Computed values

* cubic Be12BaB (Fm-3c, no. 226): r2SCAN shear modulus of elasticity 99 GPa, Young's modulus 221 GPa
* trigonal mercuric fluoride (P-3m1, no. 164): r2SCAN+D4 shear modulus of elasticity 10 GPa, Young's modulus 27 GPa
* K2Pt2In (P-3m1): r2SCAN+rVV10 shear modulus of elasticity 14 GPa, Young's modulus 35 GPa
* hexagonal NiLaLi (P-62m, no. 189): r2SCAN shear modulus of elasticity 16 GPa, Young's modulus 43 GPa